Calculations on spinel Fe2GeO4 with r²SCAN+U, Reuss's bound at 300 K yield a Reuss bulk modulus at 300 K by r2SCAN+U of 179.7 GPa. In experiments on Fe2GeO4 (Fd-3m), the bulk modulus is 196 GPa.

Calculations on Fe8Sr11BaO24 [C2/m] with r²SCAN+U, Reuss's bound at 300 K yield a Reuss bulk modulus at 300 K by r2SCAN+U of 112.9 GPa.

With r²SCAN+U, Reuss's bound at 300 K, we obtain for VLi3O4 [P-43m] a Reuss bulk modulus at 300 K by r2SCAN+U of 66.1 GPa.

Calculations on Cu7PbCa8F32 [Cmmm] with r²SCAN+U, Reuss's bound at 300 K yield a Reuss bulk modulus at 300 K by r2SCAN+U of 71.1 GPa.